First-principles data

[r2SCAN meta-GGA] amorphous Ga-Zn oxide (Ga:Zn = 5:1), Ga atom (bonded to 4 O; 2.94 Å from the defect) at an O vacancy (charge +2; the missing O was bonded to 3 Ga; nearest metals Ga at 2.2 Å, Ga at 2.3 Å, Ga at 2.4 Å, Ga at 2.9 Å and Ga at 3.3 Å) (remark: such values missed their lab check; a learned potential made the glass): ⁷¹Ga QCC (C_Q) = 14.5 MHz, EFG tensor asymmetry = 0.60